Computed values

| formula | space group | system | theory | result |
|---|---|---|---|---|
| AgInPBr | P2/m | at 3 GPa | DFT-PBEsol | largest Br–ligand distance in the first coordination shell 3.024 Å; (V − V0)/V0 -4.536 % |
| CsPbBr3 | Amm2 | +1.2% axial strain in the [010] direction | DFT-PBEsol | largest Br–ligand distance in the first coordination shell 2.991 Å; mean lateral strain ε_lat -0.216 % |
| CsSrBr3 | Pnma | - | DFT-PBEsol | largest Br–ligand distance in the first coordination shell 3.012 Å |